DFT results

## amorphous oxide of Ga and Zn in the atomic ratio 1:5, Zn atom (bonded to 4 O; 2.83 Å from the defect) at interstitial H (charge -1; as a hydroxyl; nearest metals Ga at 2.4 Å, Zn at 2.6 Å, Zn at 2.7 Å, Zn at 2.8 Å and Zn at 2.8 Å)
LAK on r2SCAN geometries results
remark: such values missed their lab check; a learned potential made the glass; metals trap two of the electrons, and in HSE06 such forms are almost never as stable as charge +1; includes a lasting rearrangement of the glass
QCC C_Q for Zn-67: 26.1 MHz

## amorphous oxide of Ga and Zn in the atomic ratio 1:2, Zn atom (bonded to 5 O at 2.00 to 2.10 Å), quenched structure 3, no defects
LAK on r2SCAN geometries results
remark: such values missed their lab check; a learned potential made the glass
QCC C_Q for Zn-67: 19.9 MHz

## amorphous oxide of In and Zn in the atomic ratio 1:5, Zn atom (neighbours O at 1.97, 1.98 and 2.01 Å; H at 1.64 Å; nearest metal Zn at 2.93 Å; 1.64 Å from the defect) at an O vacancy holding one H (charge -1; as H on metal; the missing O was bonded to 2 In and 2 Zn; nearest metals Zn at 1.8 Å, Zn at 2.0 Å, In at 2.3 Å, In at 2.7 Å and Zn at 3.4 Å)
LAK on r2SCAN geometries results
remark: such values missed their lab check; a learned potential made the glass; it may ionize in a larger cell; metals trap two of the electrons, and in HSE06 such forms are almost never as stable as charge +1
QCC C_Q for Zn-67: -9.1 MHz
electric field gradient asymmetry parameter: 0.35

## amorphous oxide with a metal composition of In:Ga:Zn = 3:1:2, Zn atom (bonded to 5 O; 2.77 Å from the defect) at interstitial H (charge -1; as H on metal; nearest metals In at 1.9 Å, In at 2.0 Å, Zn at 2.3 Å, Zn at 2.8 Å and In at 3.2 Å)
LAK on r2SCAN geometries results
remark: such values missed their lab check; a learned potential made the glass; usually not the lowest form at this charge
QCC C_Q for Zn-67: 28.0 MHz

## amorphous oxide with a metal composition of In:Ga:Zn = 1:2:1, Zn atom (bonded to 4 O; 3.73 Å from the defect) at an O vacancy (charge +2; the missing O was bonded to 2 Ga and 2 Zn; nearest metals Ga at 2.1 Å, Zn at 2.2 Å, Zn at 2.5 Å, Ga at 2.6 Å and Ga at 3.4 Å)
DFT-r2SCAN results
remark: such values missed their lab check; a learned potential made the glass
QCC C_Q for Zn-67: -16.4 MHz
electric field gradient asymmetry parameter: 0.83

## amorphous In-Ga-Zn oxide (In:Ga:Zn = 5:1:6), Zn atom (bonded to 5 O at 1.89 to 2.37 Å), defect-free, quenched sample 7
LAK on r2SCAN geometries results
remark: such values missed their lab check; a learned potential made the glass
QCC C_Q for Zn-67: -15.0 MHz

## amorphous oxide with a metal composition of In:Ga:Zn = 1:3:2, Zn atom (bonded to 4 O and 1 H; to 4 O without the defect; 2.08 Å from the defect) at an O vacancy with one H 3.6 Å away (charge -1; as H on metal; the missing O was bonded to 1 Ga and 3 Zn; the metals nearest to the vacant site are Zn at 1.2 Å, Ga at 1.6 Å, Zn at 2.4 Å, Ga at 3.0 Å and Ga at 3.5 Å)
HSE06 on r2SCAN geometries results
remark: such values missed their lab check; a learned potential made the glass; metals trap two of the electrons, and in HSE06 such forms are almost never as stable as charge +1
QCC C_Q for Zn-67: 27.8 MHz

## amorphous oxide with a metal composition of In:Ga:Zn = 1:1:2, Zn atom (with a share of the trapped electrons; neighbours O at 1.96, 2.03 and 2.06 Å; nearest metal Zn at 2.50 Å; 1.63 Å from the defect) at an O vacancy (charge 0; the missing O was bonded to 1 In and 2 Zn; nearest metals Zn at 1.6 Å, Zn at 1.6 Å, In at 2.1 Å, Zn at 2.8 Å and In at 3.0 Å)
DFT-r2SCAN results
remark: such values missed their lab check; a learned potential made the glass
QCC C_Q for Zn-67: 18.0 MHz
electric field gradient asymmetry parameter: 0.49

## amorphous oxide of In and Zn in the atomic ratio 1:3, Zn atom (bonded to 4 O; 3.64 Å from the defect) at an O vacancy (charge +2; the missing O was bonded to 2 In and 2 Zn; nearest metals Zn at 2.3 Å, Zn at 2.4 Å, In at 2.5 Å, In at 2.6 Å and Zn at 2.9 Å)
LAK on r2SCAN geometries results
remark: such values missed their lab check; a learned potential made the glass
QCC C_Q for Zn-67: 11.9 MHz

## amorphous oxide of In and Zn in the atomic ratio 1:1, Zn atom (neighbours O at 1.97, 1.99, 2.01 and 2.13 Å; nearest metal Zn at 2.85 Å; 2.23 Å from the defect) at interstitial H (charge +1; as a hydroxyl; nearest metals Zn at 2.2 Å, In at 2.6 Å, In at 2.7 Å, In at 2.7 Å and In at 2.9 Å)
LAK on r2SCAN geometries results
remark: such values missed their lab check; a learned potential made the glass
QCC C_Q for Zn-67: 10.7 MHz
electric field gradient asymmetry parameter: 0.65

## amorphous oxide of Ga and Zn in the atomic ratio 1:1, Zn atom (bonded to 4 O at 1.92 to 2.01 Å), quenched structure 7, no defects
r2SCAN with semicore states results
remark: such values missed their lab check; a learned potential made the glass
QCC C_Q for Zn-67: 17.1 MHz

## amorphous InGaZnO4, Zn atom (bonded to 4 O; 2.82 Å from the defect) at interstitial H (charge +1; as a hydroxyl; nearest metals Zn at 2.6 Å, In at 2.6 Å, Ga at 2.6 Å, In at 2.7 Å and Zn at 2.8 Å)
DFT-r2SCAN results
remark: such values missed their lab check; a learned potential made the glass; includes a lasting rearrangement of the glass
QCC C_Q for Zn-67: 23.9 MHz
electric field gradient asymmetry parameter: 0.47

## amorphous In-Zn oxide (In:Zn = 2:1), Zn atom (bonded to 4 O at 1.94 to 2.08 Å), defect-free, quenched sample 4
r2SCAN with semicore states results
remark: such values missed their lab check; a learned potential made the glass; the sign means little, as η is near 1
QCC C_Q for Zn-67: 18.2 MHz

## amorphous In-Ga-Zn oxide (In:Ga:Zn = 1:3:6), Zn atom (bonded to 4 O; 3.25 Å from the defect) at an O vacancy holding one H (charge +1; as H on metal; the missing O was bonded to 3 In and 1 Zn; nearest metals In at 2.2 Å, In at 2.5 Å, Zn at 2.5 Å, In at 2.5 Å and In at 3.0 Å)
LAK on r2SCAN geometries results
remark: such values missed their lab check; a learned potential made the glass
QCC C_Q for Zn-67: 21.1 MHz

## amorphous In-Ga-Zn oxide (In:Ga:Zn = 1:1:4), Zn atom (bonded to 5 O; 3.44 Å from the defect) at an O vacancy with one H 3.8 Å away (charge -1; as H on metal; the missing O was bonded to 1 In, 1 Ga and 2 Zn; the metals nearest to the vacant site are Zn at 1.6 Å, In at 1.6 Å, Zn at 2.1 Å, Zn at 2.4 Å and Ga at 2.9 Å)
LAK on r2SCAN geometries results
remark: such values missed their lab check; a learned potential made the glass; it may ionize in a larger cell; metals trap two of the electrons, and in HSE06 such forms are almost never as stable as charge +1; the sign means little, as η is near 1
QCC C_Q for Zn-67: 22.9 MHz

## amorphous oxide of Ga and Zn in the atomic ratio 2:1, Zn atom (bonded to 4 O; 3.91 Å from the defect) at an O vacancy (charge 0; the missing O was bonded to 2 Ga and 1 Zn; nearest metals Zn at 1.6 Å, Ga at 1.7 Å, Ga at 2.4 Å, Ga at 3.1 Å and Ga at 3.2 Å)
LAK on r2SCAN geometries results
remark: such values missed their lab check; a learned potential made the glass
QCC C_Q for Zn-67: -24.1 MHz

## amorphous oxide with a metal composition of In:Ga:Zn = 2:1:3, Zn atom (bonded to 4 O; 3.94 Å from the defect) at an O vacancy holding one H (charge -1; as H on metal; the missing O was bonded to 1 In, 1 Ga and 1 Zn; nearest metals Zn at 1.7 Å, Ga at 1.7 Å, In at 2.3 Å, In at 2.8 Å and Zn at 3.2 Å)
DFT-r2SCAN results
remark: such values missed their lab check; a learned potential made the glass; it may ionize in a larger cell; metals trap two of the electrons, and in HSE06 such forms are almost never as stable as charge +1; the sign means little, as η is near 1
QCC C_Q for Zn-67: 11.9 MHz
electric field gradient asymmetry parameter: 0.94

## amorphous oxide of In and Zn in the atomic ratio 1:2, Zn atom (bonded to 4 O; 2.02 Å from the defect) at an O vacancy (charge +2; the missing O was bonded to 4 Zn; nearest metals Zn at 2.0 Å, Zn at 2.4 Å, Zn at 2.8 Å, Zn at 2.8 Å and Zn at 3.1 Å)
DFT-r2SCAN results
remark: such values missed their lab check; a learned potential made the glass; includes a lasting rearrangement of the glass
QCC C_Q for Zn-67: 29.2 MHz
electric field gradient asymmetry parameter: 0.45

## amorphous oxide with a metal composition of In:Ga:Zn = 5:1:3, Zn atom (bonded to 4 O; 3.86 Å from the defect) at interstitial H (charge +1; as a hydroxyl; nearest metals Zn at 2.4 Å, Ga at 2.4 Å, In at 2.4 Å, In at 2.5 Å and Zn at 2.6 Å)
HSE06 on r2SCAN geometries results
remark: such values missed their lab check; a learned potential made the glass; the sign means little, as η is near 1
QCC C_Q for Zn-67: -22.3 MHz

## amorphous oxide with a metal composition of In:Ga:Zn = 2:1:2, Zn atom (bonded to 4 O; 3.13 Å from the defect) at interstitial H (charge -1; as a hydroxyl; nearest metals In at 2.6 Å, In at 2.6 Å, Zn at 2.8 Å, In at 2.9 Å and Zn at 3.1 Å)
DFT-r2SCAN results
remark: such values missed their lab check; a learned potential made the glass; it may ionize in a larger cell; metals trap two of the electrons, and in HSE06 such forms are almost never as stable as charge +1
QCC C_Q for Zn-67: -25.6 MHz
electric field gradient asymmetry parameter: 0.34

## amorphous In-Zn oxide (In:Zn = 5:1), Zn atom (bonded to 4 O; 3.41 Å from the defect) at an O vacancy with one H 3.4 Å away (charge -1; as H on metal; the missing O was bonded to 3 In and 1 Zn; the metals nearest to the vacant site are In at 1.7 Å, In at 2.0 Å, In at 2.4 Å, In at 2.5 Å and Zn at 3.7 Å)
DFT-r2SCAN results
remark: such values missed their lab check; a learned potential made the glass; the structure isn't a minimum in HSE06; it may ionize in a larger cell; metals trap two of the electrons, and in HSE06 such forms are almost never as stable as charge +1
QCC C_Q for Zn-67: 22.8 MHz
electric field gradient asymmetry parameter: 0.83

## amorphous In-Ga-Zn oxide (In:Ga:Zn = 1:4:1), Zn atom (bonded to 5 O; 3.32 Å from the defect) at interstitial H (charge -1; as a hydroxyl; nearest metals Ga at 2.5 Å, In at 2.7 Å, In at 2.8 Å, In at 3.2 Å and Ga at 3.2 Å)
LAK on r2SCAN geometries results
remark: such values missed their lab check; a learned potential made the glass; metals trap two of the electrons, and in HSE06 such forms are almost never as stable as charge +1
QCC C_Q for Zn-67: -13.2 MHz